r2SCAN ΔSCF on r2SCAN+rVV10 geometries gives a surface Ga atom (bonded to 3 As, and to O of the adsorbate; 0.6 Å below the adsorbate-free surface's top heavy atom) beside intact adsorbed H2O on clean (110) surface of In0.5Ga0.5As (θ = 0.69 nm⁻²) (remark: its lab check passed, but had no case like this; the alloy is an ordered stand-in; its calibration, in a metal, may not carry over) a binding energy E_b of the gallium 2p3/2 level with respect to the vacuum level of the surface without adsorbates (calibrated to one measured line) of 1121.96 eV. r2SCAN molecular dynamics predicts that the recoil ejection of H from the surface of (111) face of silicon with every top atom singly terminated by hydrogen and a subsequent HCl loading of 0.9 nm⁻² (3.593 eV primary knock-on atom H in the topmost position, 1 H–Si bond to the slab, directed along the normal toward vacuum, 1.15 nm² cell, 0 K, one simulation) has a spin moment inside the atomic spheres of the hydrogen at 2.18 fs of 0.00 μ_B, a spin moment inside the atomic spheres of the hydrogen at 5.1 fs of 0.00 μ_B, a spin moment inside the atomic spheres of the hydrogen at 9.62 fs of 0.33 μ_B and a spin moment inside the atomic spheres of the hydrogen at 15.06 fs of 0.36 μ_B. RPBE//r2SCAN+rVV10 predicts that the reaction Mg* + TaF5(g) → [1 Ta in Mg's place, with 3 F adsorbed]* + MgF2(g) at a top Mg atom (originally bonded to 5 O) on clean (100) surface of MgO (1.41 nm² surface cell) (remark: not checked against measurements) has a conversion reaction energy of 0.79 eV. DD-PBE0 on r2SCAN geometries predicts that interstitially incorporated Ir in amorphous La2Hf2O7 (E_F − E_VBM = E_g/2) (remark: not checked against measurements; a learned potential made the glass) has a most stable charge state of 1 e. r2SCAN on HSE06 geometries predicts that substitutional nickel in cubic diamond (carbon) (charge -1, spin 3/2, about Td symmetry, nucleus: Ni with 4 C at 1.77 Å, part of the defect and with the most spin) has a spin density integrated over the atom's Voronoi cell of 1.335 electrons. rev-vdW-DF2 gives the reaction Al(CH3CH(CH2)CH3)3Cl* + Cu* → Al(CH3CH(CH2)CH3)2Cl* + Cu(CH3CH(CH2)CH3)* on Al/Cu-terminated θ-CuAl2(101) (remark: this method puts whole depositions too far uphill; a bond is so stretched that an adsorbate may be little more than its pieces) an energy of reaction with all species adsorbed separately of -0.59 eV. LAK on r2SCAN+rVV10 geometries predicts that 2H-MoSe2 (P63/mmc) with Ti on 4.17% of the Mo sites (6.7×10²⁰ cm⁻³) (bulk layered crystal, periodic array of neutral dopants, at the undoped r2SCAN+rVV10 lattice, no spin-orbit coupling) (remark: the same calculation in HSE06 missed its lab check) has a calculated change in E_g on adding as many holes to the undoped host in jellium of 0.003 eV. DD-PBE0 on HSE06 geometries gives a substitutional tungsten impurity at the hafnium site paired with a substitutional tin impurity at the hafnium site in monoclinic hafnium oxide (charge +1, spin 1/2, about C1 symmetry, nucleus: Sn with 6 O at 2.02 to 2.17 Å, part of the defect, 3.65 Å from the atom with the most spin) a spin density integrated over the atom's Voronoi cell of 0.002 electrons. PBEsol gives Ru_4/α-cristobalite SiO2(101), Cl coverage 4.9 per nm² (unreacted adsorbed state) (remark: the same calculation in r2SCAN+rVV10 missed its lab check; may include a change of the surface itself; rests on an intact structure that is metastable against reacting with the surface; the flat form may be barely stable, or a saddle; the flat form isn't level) an energy change on going from the flat-lying to the heaped or upright form of -0.20 eV. PBEsol on r2SCAN geometries predicts that silver diffusion by exchange with a vacancy in Al3Ru2 (#139) (at a Ru lattice site with a paired Ru vacancy, rich limits bounded by the pure elements or by spontaneously forming vacancies, no competing compounds included) (remark: the same calculation in r2SCAN missed its lab check; an upper bound; diffusion in real samples may be far faster) has an activation energy of diffusion with equilibrium vacancies, Ru-rich of 5.52 eV and an activation energy of diffusion with equilibrium vacancies, Al-rich of 3.84 eV. r2SCAN predicts that Cl-substituted InP (F-43m, 3.12% Cl occupancy on the P site, 6.1×10²⁰ cm⁻³) (periodic array of neutral dopants, at the undoped r2SCAN+rVV10 lattice, site symmetry m, no spin-orbit coupling) (remark: not checked against measurements) has a calculated bandgap of the undoped material of 1.076 eV. PBEsol predicts that F diffusion along the Ir(111)/Ti-terminated TiN(111) coincidence interface (16:13 heterointerface supercell, azimuthal angle 13.9°, misfit strain of 0.8% and 0.8% accommodated in TiN) (remark: the same calculation in r2SCAN missed its lab check; an idealized interface; metastable, as the host can rebuild around the defect) has an activation energy for migration of the F–vacancy pair on Ir sites along [-101] of 3.05 eV and an activation energy for migration of the F–vacancy pair on Ir sites along [1-21] of 3.05 eV. ωB97M-V//r2SCAN+rVV10 predicts that the reaction O-H* + TiBr4 → O-TiBr3* + HBr (first ligand exchange) on anatase TiO2(001) ALD starting surface with 4.7 terminal hydroxyls (OH) per nm² (1.28 nm² surface cell) (remark: not checked against measurements; other bonds change too) has an adsorption energy before reaction, E(adsorbed) − E(separated) of -1.09 eV. ωB97M-V/C-PCM//B3LYP-D4 gives the aqueous oxidation of the Ge-H bond of GeH2(GeH3)-H (a cluster model of germanium) by peracetic acid with HF (concerted oxidation pathway, 3 extra explicit waters, 1 mol L⁻¹ pre-associated etchant) (remark: this method missed its lab check; probably too high, as this functional overestimates saddles with a long O-O bond) an activation free energy ΔG‡ with respect to the isolated reactants for Ge–H/O–O cleavage and Ge–O/H–O formation with 2 H transferred at 25 °C of 143.5 kJ mol⁻¹. HISS predicts that interstitial hydrogen in rhombohedral perovskite lanthanum aluminate (total magnetization (μB): 1 for q = 0, 0 for q = -1) (remark: one charge is never the lowest (negative U); such values missed their lab check) has a vertical emission energy for radiative capture of an electron by the defect in charge state 0 of 0.13 eV, a vertical excitation energy from the defect level to the CBM, initial charge state -1 of 3.84 eV, a vertical luminescence energy for valence-band hole capture, initial defect charge -1 of 2.32 eV and a vertical valence-band-to-defect transition energy, initial charge 0 of 6.03 eV. rev-vdW-DF2 predicts that the reaction TaH2(NH2)Cp2* → TaH(NH2)Cp2* + H* on N-terminated ε-TaN(10-11) (remark: this method puts whole depositions too far uphill; an adsorbate's ring lies on the surface, and has nearly left its metal) has an energy of reaction with all species adsorbed separately of -0.67 eV. rev-vdW-DF2 gives an ordered monolayer of the alkyne C8H6 (R-C≡CH → RCC* + ½ H2, R = phenyl) on Co(0001) (clean surface) (3.81 molecules/nm², 2 per cell) (remark: not checked against measurements) an energy change per molecule on reaction of the gas with the uncoated surface (negative if energy is released) of -2.43 eV, an area-normalised energy of reaction between the uncoated substrate and the vapour (negative when exothermic) of -9.2 eV/nm² and a bare-surface work function Φ_0 of 5.23 eV. G0W0@ωB97X-D3(BJ)//ωB97X-D3(BJ) predicts that gaseous IrBr (name: iridium monobromide) (remark: not checked against measurements) has a binding energy of the occupied level numbered 7 from the HOMO, degenerate sets counted once of 10.0 eV, a binding energy of the occupied level numbered 8 from the HOMO, degenerate sets counted once of 10.7 eV, a binding energy of the occupied level numbered 9 from the HOMO, degenerate sets counted once of 10.7 eV, a binding energy of the occupied level numbered 10 from the HOMO, degenerate sets counted once of 11.3 eV, a binding energy of the occupied level numbered 11 from the HOMO, degenerate sets counted once of 11.7 eV and a binding energy of the occupied level numbered 12 from the HOMO, degenerate sets counted once of 12.0 eV. r2SCAN gives the recoil ejection of F from the surface of GaN(10-10) with F on all top-layer Ga sites and H on all top-layer N sites, one atom per site (outermost F atom with 1 F-Ga bond to the surface, recoil along the outward surface normal, 0.99 nm² cell, 0 K) (remark: not checked against measurements) a vertical dissociation energy for removing a neutral fluorine atom at fixed geometry of 5.72 eV. DD-r2SCAN gives Be on B's site next to Mg on B's site in BN (F-43m) (in its lowest form at each charge) (remark: the pair may not be bound; not checked against measurements) a relaxation volume of the defect with charge -2, electron chemical potential at the VBM of 13.2 Å3, a charge-state -2 relaxation volume, Fermi level pinned to the conduction band edge of 12.0 Å3, a minimum dE_f/dε over defect orientations for biaxial tensile strain in the (001) plane, q = -2, E_F at the VBM of -549 meV/%, a max. slope of formation energy vs. (001) biaxial tensile strain across orientational variants of the defect, q = -2, E_F = VBM of -496 meV/%, a rate of change of the formation energy with uniaxial-stress tensile strain along [110], q = -2, Fermi energy at the valence band edge, lowest value over orientations of -286 meV/% and a maximum strain derivative of the defect formation energy over orientations, uniaxial tension along [110], charge state -2, Fermi level at the VBM of -228 meV/%. optB88-vdW//rev-vdW-DF2 gives the reaction Al(CH3)(Cp)* → Al(CH3)* + (Cp)* on Al-terminated NiAl(100) (remark: this method puts whole depositions too far uphill; an adsorbate's ring lies on the surface, and has nearly left its metal) an energy of reaction with all species adsorbed separately of -1.08 eV. ωB97M-V/SMD//B3LYP-D4 gives Si–O bond cleavage in Si(OSiH3)(OH)2-OH (a cluster model of SiO2) by HF together with H3O⁺ in aqueous solution (1 M pre-complexed etchant, +3 explicit H2O, associative route) (remark: this method missed its lab check) an electronic energy ΔE of the prereaction complex referenced to the free reactants of -41.8 kJ mol⁻¹. r2SCAN+rVV10 gives Gd-doped tetragonal (P42/nmc) HfO2 with Gd on 6.25% of cation sites and compensating vacancies on 1.56% of O sites (Hf30Gd2O63 SQS supercell, one configuration, matched to the polar phase's (001) plane at 0% biaxial strain, own lowest-energy orientation) (remark: not checked against measurements; the tetragonal cell is distorted, and is tetragonal only on average; 4f levels left out) a calculated band-gap energy (counting any defect levels) of 4.72 eV. rev-vdW-DF2//r2SCAN+rVV10 gives the removal of one surface atom as ZnCl2(g) on Cl-substituted a-InGaZnO4 (initially bare, 7.7 O nm⁻² replaced, 2 Cl for each) (1.16 nm² surface cell) (remark: not checked against measurements; a rebuilt layer, which a real surface needn't reach; an upper bound; one patch of a glass that a learned potential made) an energy cost of removal at the easiest site found, with any ligands abstracted from the surface of 1.30 eV.